crystal  space group  system  theory  remark  result
RuF5 adsorbed on Ru/Si-terminated CsCl-type RuSi(110) precovered with 16.5 Ru per nm²  -  0.97 nm² cell  rev-vdW-DF2  the program warned about an electronic state; it may split as it lands  q_Bader(ads) -1.43 e; work function change upon adsorption, ΔΦ 1.25 eV; highest harmonic vibrational frequency of the adsorbate 590 cm⁻¹
amorphous gallium-zinc oxide (1:1 Ga:Zn)  -  O atom (bonded to 2 Ga and 2 Zn at 1.86 to 2.28 Å), defect-free, quenched sample 5  LAK on r²SCAN geometries  such values missed their lab check; a learned potential made the glass; the sign means little, as η is near 1  ¹⁷O NMR quadrupolar coupling parameter C_Q 3.43 MHz
hydroxylated monoclinic ZrO2(-111), with 4.5 bridging OH per nm²  -  F atom (bonded to C; accepting an H bond from O; one of 3 alike) of intact adsorbed hexafluorobutadiene, coverage 0.75 per nm²  HSE06 ΔSCF on r²SCAN+rVV10 geometries  not checked against measurements; less sure, as electrons probably drifted into a level that the hole pulls down  F 1s BE shift from the 3-atom average of F bonded to C in gas-phase C4F6 -2.63 eV
β-Si3N4(0001) with 6.0 NH2 and 6.0 NH per nm², then modified (NH2 replaced by Cl: 0.7 per nm²)  -  recoil ejection of SiCl from the surface, kick along the outward normal to the group SiCl as a whole, which has 3 Si-N bonds to the surface and whose Si lies 2.30 Å below the highest atom, 1.50 nm² cell at 0 K  r²SCAN  -  mean length of its Si–N bonds with the surface prior to the kick 1.71 Å; Si-Cl bond length within the group before the kick 2.10 Å; total Bader charge of the group before recoil 2.24 e; Bader charge on the kicked Si atom before the kick 3.03 e; pre-recoil average Bader net charge of the nitrogen atoms bonded to it -2.20 e
second Si–N cleavage intermediate of Si(NH2)(OH)2-NH2 (SiN_x cluster model) in aqueous medium with H3PO4 as the attacking reagent  -  3 further explicit waters, etchant at 1 mol/L, associative path; at this point: adduct  ωB97M-V/SMD//B3LYP-D4  -  Wiberg index of the scissile Si–N bond to the leaving group 0.77; intrinsic atomic orbital (IAO) charge of the departing nitrogen -1.01 e
amorphous indium-gallium oxide (1:2 In:Ga)  -  Ga atom (bonded to 4 O; 2.37 Å from the defect) at interstitial H (charge -1; as a hydroxyl; nearest metals Ga at 2.4 Å, In at 2.6 Å, Ga at 2.7 Å, Ga at 2.8 Å and Ga at 3.1 Å)  r²SCAN  such values missed their lab check; a learned potential made the glass; metals trap two of the electrons, and in HSE06 such forms are almost never as stable as charge +1; includes a lasting rearrangement of the glass  C_Q(⁷¹Ga) -29.0 MHz; quadrupolar asymmetry parameter ηQ 0.26
near-interface V_O, amorphous Al2O3 on 1L WSe2  -  5.5 Å into the amorphous Al2O3 from interface 2, at a site bonded to 3 Al, Fermi level at the VBM of monolayer WSe2, against O2 molecules  r²SCAN+rVV10  one site in one model; includes a wider rearrangement of the stack; an unsure charge correction; a lower structure may be missing; not checked against measurements  defect formation energy E_f for q = +2 4.00 eV
Si4O5N2-covered Si(001)  -  Si atom (bonded to 1 N at 1.80 Å and 3 Si at 2.29 to 2.45 Å; 1.0 Å from the defect's centre; 1.3 Å into the amorphous Si4O5N2 from the interface) at an N vacancy (charge -1; 1.6 Å into the amorphous Si4O5N2 from the interface) in a stack  HSE  one small model of the interface  ground-state intrinsic atomic orbital (IAO) charge on the silicon atom 0.27 e
bare Pd(111)  -  Cl atom (bonded to Hf) of intact adsorbed HfCl4, coverage 0.95 per nm²  PBEsol ΔSCF on r²SCAN+rVV10 geometries  its lab check passed, but had no case like this; a charge-transfer final state, so the main line may lie higher  Cl 2p3/2 BE (vs. EF, one-point calibration to experiment) 197.83 eV
bare (111)-oriented Ir  -  band of the rock of CH3 bonded to N (the 3rd highest in wavenumber of 3 such; 5 modes per cell) at the reacting site after the step Ti(NMe2)4 → Ti(NMe2)3* + NMe2*, 1.0 nm² cell  GGA-PBEsol  not checked against measurements; the product may have lower forms  infrared intensity I⊥ (per cell, field perpendicular to the surface plane) 1.4 km/mol
RhCl3 + GeH4 → RhHCl2 + GeH3Cl (gas-phase ligand exchange)  -  -  CCSD(T)//ωB97X-D3(BJ)  not checked against measurements; a ground state's spin is unsure; a large T1 diagnostic  ΔHr(T = 298 K) -82.3 kJ mol⁻¹
substitutional F at one S site next to a vacant S site in the same S plane of freestanding single-layer 2H-WS2  -  -  HSE  such sites, shapes and spins missed their lab check  total magnetic moment (spin only) in charge state +1 0.0 μB; d(F–W) to the nearest neighbour at q = +1 2.17 Å; Bader partial charge on the F atom, cell charge +1 -0.74 e; total magnetic moment (spin only) in charge state 0 1 μB; d(F–W) to the nearest neighbour at q = 0 2.21 Å; Bader partial charge on the F atom, cell charge 0 -0.74 e
amorphous In-Ga-Zn oxide (In:Ga:Zn = 1:2:1)  -  O atom (bonded to 2 Ga and 1 Zn at 1.84 to 2.14 Å), defect-free, quenched sample 6  LAK on r²SCAN geometries  such values missed their lab check; a learned potential made the glass; the sign means little, as η is near 1  ¹⁷O NMR quadrupolar coupling parameter C_Q -4.42 MHz
Pt2Si  I4/mmm  in tension along [100], other stresses relaxed  RPBE  not checked against measurements; the crystal gives way abruptly  critical engineering strain εc at peak tensile stress 11.2 %
O-substituted N dangling bond (two Si and one Ga back-bond) near the interface of Si3N4 grown on the polar faces of GaN  -  1.3 Å into the amorphous Si3N4 from interface 1, the Ga face, (0001), of GaN against Si3N4  HSE  one site in one model  M_tot (spin) for charge state 0 0.00 μB; O–Si bond length, the shortest bond of the O atom, in charge state 0 1.671 Å; atomic charge of O in the intrinsic atomic orbital basis, charge state 0 -0.85 e
reaction Sc(Me-amd)Cp2* → Sc(cyclo[CCHCHCHCH])(Me-amd)(Cp)* + H* on Al/Sc-terminated Al3Sc(111) precovered with 2.0 Me-amd per nm²  -  2.03 nm² cell, Me-amd: N,N'-dimethylacetamidinate  rev-vdW-DF2  this method missed its lab check on clean surfaces' barriers  Ea from the adsorbed reactant 1.28 eV
AlN(0001), with three F for every four top Al atoms  -  surface Al atom (bonded to 3 N, and to O of the adsorbate; 1.8 Å below the adsorbate-free surface's top heavy atom; one of 2 alike) beside intact adsorbed MoO2Cl2, coverage 1.00 per nm²  r²SCAN ΔSCF on r²SCAN+rVV10 geometries  its lab check passed, but had no case like this; the slab has an unscreened polarization field; the slab's own field lowers the top's lines by roughly 0.55 eV against the substrate's; its calibration, in a metal, may not carry over; a bond of the surface opens  EB(Al 2p3/2) (adsorbate-free surface E_vac = 0, calibrated to one experimental line) 80.22 eV
zinc-blende InP  -  C_P–Va_P, in its lowest form at each charge  HSE  -  ε(2+/0) − Ev 0.47 eV; linear pressure coefficient of ε(+2/0) − E_VBM -104 meV/GPa; pressure coefficient of the depth of the (+2/0) charge transition level below the conduction band edge 192 meV/GPa
Zr-doped PbTiO3 perovskite (1 Zr replacing Ti per 8 f.u.)  -  stress-free, space group P4mm, pseudocubic axes a ≤ b ≤ c, single domain at 0 K and fixed strain  GGA-PBEsol  the same calculation in r2SCAN+rVV10 missed its lab check; functionals give different forms of the perovskite cell; the cell is polar, so this may be a frozen ferroelectric's response  average total (electronic + ionic) dielectric constant 85.2; static dielectric tensor component εaa 116; static εr along b 116; static permittivity parallel to the c axis 24.0
C  Fd-3m  Al on C's site next to a vacancy of C, charge 0, spin 1/2, about Cs symmetry, nucleus: C with 4 C at 1.53 to 1.54 Å, 2.45 Å from the atom with the most spin, mean of 4 alike  HSE  -  carbon-13 contact hyperfine coupling 13.6 MHz; axial component b of the carbon-13 hyperfine tensor (A∥ = a + 2b) 3.30 MHz; Voronoi spin population of the atom 0.023 electrons; atomic s spin population ρs (PAW sphere) 0.002 electrons; integrated p spin density inside the atomic PAW sphere 0.017 electrons
w-ZnO:Ca with Ca at 25% of cation sites  -  (0001) film at 0% biaxial strain, one quasi-random Zn36Ca12O48 cell, uniform polarization reversal through the layered hexagonal structure  r²SCAN+rVV10  this method missed its lab check; real films switch at far lower fields  intrinsic coercive field for forward switching, from the steepest slope of the energy path 20.7 MV/cm; intrinsic switching field from the maximum slope of the energy path, backward 19.5 MV/cm
gaseous GeMe3(NiPr2)⁺  -  doublet, cation of: (diisopropylamino)trimethylgermane  ωB97X-D3(BJ)  -  Hirshfeld partial charge on germanium 0.48 e; Hirshfeld charge on each CH3 ligand -0.01 e; Hirshfeld charge on the diisopropylamido ligand 0.54 e; Hirshfeld Nα − Nβ for the Ge atom 0.02; Hirshfeld fragment spin population per methyl ligand 0.02; spin population on the N(iPr)2 ligand (Hirshfeld) 0.94
amorphous In-Ga-Zn oxide (In:Ga:Zn = 1:3:6)  -  O atom (bonded to 1 Ga and 2 Zn; to 1 Ga and 3 Zn without the defect; 2.49 Å from the defect) at an O vacancy (charge +2; the missing O was bonded to 1 In, 1 Ga and 2 Zn; nearest metals Ga at 2.2 Å, Zn at 2.2 Å, Zn at 2.3 Å, In at 2.5 Å and Zn at 2.9 Å)  r²SCAN  such values missed their lab check; a learned potential made the glass  ¹⁷O NMR quadrupolar coupling parameter C_Q 4.08 MHz; quadrupolar asymmetry parameter ηQ 0.19
Nb substituting for Hf at the 180° domain wall on (100) in ferroelectric orthorhombic (Pca2_1) HfO2  -  with the tetragonal pattern reversed and the polar layers in register, charge +1, defect at (0, 0, 0) of the non-polar parent's cell, one defect per 51 Å² of wall, wall moving with oxygen crossing the cation plane  PBEsol on r²SCAN+rVV10 geometries  not checked against measurements; uncorrected for its images' field, which can attract the wall  activation energy of the single wall step that crosses the defect, taken in the easier direction 0.128 eV; energy barrier for the DW to step through the point defect, hard direction of motion 0.200 eV; maximum cumulative energy rise as the domain wall passes the defect, easier direction 0.197 eV; Ea for domain-wall motion past the defect (overall, hard direction) 0.200 eV